Simulation summary

1. cubic scandium oxide, Br replacing O: r2SCAN r_min(Br–Sc), charge state q = -1 2.43 angstrom, Br off-site displacement, q = -1 0.34 angstrom